Relaxed structures from a DFT study of the reaction Ti(CH3)Cl3* → Ti(CH2)Cl3* + H* on Al-terminated Al3Ti(110) precovered with 5.7 C2H5 per nm²

They can include metastable forms and reference structures, such as a clean host or a free molecule. Learned potentials proposed many of the starting structures, and made any amorphous part.

A slab (Al66C16H40Ti18), relaxed in rev-vdW-DF2 with the first 48 atoms held:
140
Lattice="10.842 0 0 -2.7105 12.9145 0 0 0 30" pbc="T T F"
Al 1.355 2.152 6
Al 4.066 2.152 6
Al 6.776 2.152 6
Al 9.487 2.152 6
Al -1.355 6.457 6
Al 1.355 6.457 6
Al 4.066 6.457 6
Al 6.776 6.457 6
Al -1.355 10.762 6
Al 1.355 10.762 6
Al 4.066 10.762 6
Al 6.776 10.762 6
Al 0 0 7.355
Ti 2.711 0 7.355
Al 5.421 0 7.355
Ti 8.132 0 7.355
Ti 0 4.305 7.355
Al 2.71 4.305 7.355
Ti 5.421 4.305 7.355
Al 8.132 4.305 7.355
Al 0 8.61 7.355
Ti 2.711 8.61 7.355
Al 5.421 8.61 7.355
Ti 8.131 8.61 7.355
Al 1.355 2.152 8.71
Al 4.066 2.152 8.71
Al 6.776 2.152 8.71
Al 9.487 2.152 8.71
Al -1.355 6.457 8.71
Al 1.355 6.457 8.71
Al 4.066 6.457 8.71
Al 6.776 6.457 8.71
Al -1.355 10.762 8.71
Al 1.355 10.762 8.71
Al 4.066 10.762 8.71
Al 6.776 10.762 8.71
Ti 0 0 10.066
Al 2.711 0 10.066
Ti 5.421 0 10.066
Al 8.132 0 10.066
Al 0 4.305 10.066
Ti 2.71 4.305 10.066
Al 5.421 4.305 10.066
Ti 8.132 4.305 10.066
Ti 0 8.61 10.066
Al 2.711 8.61 10.066
Ti 5.421 8.61 10.066
Al 8.131 8.61 10.066
Al 4.064 2.163 11.317
Al 9.475 2.175 11.332
Al 4.055 6.459 11.292
Al 6.785 10.769 11.291
Al 6.741 6.44 11.418
Al 9.464 6.455 11.447
Al 1.352 10.749 11.443
Al 1.361 2.164 11.468
Al 6.759 2.156 11.493
Al 1.356 6.442 11.475
Al -1.359 10.77 11.477
Al 4.087 10.754 11.461
Ti 2.737 0.011 12.73
Ti 8.169 0.016 12.737
Ti -0.021 4.304 12.741
Ti 2.69 8.614 12.705
Ti 5.388 4.332 12.813
Ti 8.086 8.613 12.75
Al 0.035 0.065 12.899
Al 2.676 4.278 12.946
Al 8.123 4.324 12.883
Al 5.394 8.641 12.887
Al -0.038 8.609 13.018
Al 2.755 12.804 13.067
Al 3.964 6.573 13.834
Al 6.771 10.781 13.849
Al 4.097 2.094 13.897
Al 9.505 2.183 13.938
Al 6.744 6.563 14.102
Al 6.816 2.074 14.315
Al 1.376 2.166 14.348
Al 1.354 6.447 14.298
Al 9.448 6.505 14.295
Al 1.325 10.741 14.254
Al 4.118 10.691 14.306
Al -1.427 10.992 14.323
H 5.428 4.45 15.086
C 6.092 5.252 15.53
H 7.009 4.704 15.778
H 5.431 8.272 16.023
H 10.343 0.209 16.124
H 2.784 5.275 16.055
C 1.829 5.816 16.181
C 1.044 10.205 16.203
H 6.68 11.653 16.216
C 6.842 2.211 16.344
C 9.305 6.226 16.313
H 1.696 9.329 16.333
H 6.562 9.583 16.349
H 0.025 9.793 16.273
C 4.449 10.201 16.267
C -1.982 11.308 16.273
C 1.606 2.143 16.369
H 1.1 5.025 16.42
H 3.715 1.569 16.533
H 8.611 5.384 16.465
H 7.719 2.823 16.628
H 3.443 3.328 16.589
C 5.556 9.208 16.592
H 3.496 9.79 16.623
C 7.608 12.124 16.584
H 6.063 0.212 16.729
H 1.234 1.165 16.709
H 5.954 2.767 16.685
H -0.57 5.868 16.686
H 4.542 6.357 16.658
H 7.915 7.872 16.734
H -1.112 11.809 16.721
H 7.831 0.314 16.755
H 0.922 2.899 16.79
C 5.434 5.735 16.825
H -2.053 10.318 16.752
H 4.609 11.144 16.81
C 3.026 2.355 16.897
C 6.91 0.849 17.027
C 8.857 7.448 17.115
H 2.712 7.58 17.133
H -1.233 8.251 17.07
H 0.84 12.217 17.078
C 1.948 6.811 17.333
C 1.281 11.235 17.31
H 6.141 6.343 17.408
H 5.125 4.884 17.457
H 1.003 7.342 17.522
H 2.353 11.403 17.478
H 5.563 8.94 17.664
H 7.472 12.261 17.672
H 3.074 2.321 18
H 6.886 0.931 18.128
H 8.704 7.207 18.183
H 2.236 6.307 18.273
H 0.849 10.904 18.271
